learned potential, on a structure that it relaxed and DFT didn't run on Ta4CN (111) (C2/m) finished: machine-learning force field (MLFF) adsorption energy ΔE_ads of H at a geometry relaxed only with the MLFF = -1.09 eV
learned potential, on a structure that it relaxed and DFT didn't run on Nb5Se4 (I4/m), (110) surface finished: machine-learning force field (MLFF) adsorption energy ΔE_ads of H at a geometry relaxed only with the MLFF = 0.18 eV